Task: estimate the PBEsol ΔSCF on r2SCAN+rVV10 geometries result for an Al atom (bonded to O and 2 C, and to F of the surface) of intact adsorbed AlMe2(OiPr) on amorphous Al2O3 bearing 7.2 fluorine atoms per square nanometer (adsorbed at a surface density of 0.90 × 10¹⁴ per cm²) (remark: its lab check passed, but had no case like this; one small patch, and a learned potential made the glass; the surface is metastable, as it has a lower form; a bond of the surface opens).
Answer: Al 2p3/2 CLS relative to the substrate component -1.21 eV

Q: What does HSE06 ΔSCF on r2SCAN+rVV10 geometries give for a surface Al atom (bonded to 3 N and F; 1.8 Å below the adsorbate-free surface's top heavy atom; one of 3 alike) beside reacted SiMe3Cl (split into C3H9Si (on F) and Cl (on Al)) on AlN(0001), with three F for every four top Al atoms (coverage 1.00 per nm²) (remark: its lab check passed, but had no case like this; the slab has an unscreened polarization field; the slab's own field lowers the top's lines by roughly 0.55 eV against the substrate's; other products may be lower)?
A: The Al 2p3/2 CLS relative to the substrate component is 0.97 eV.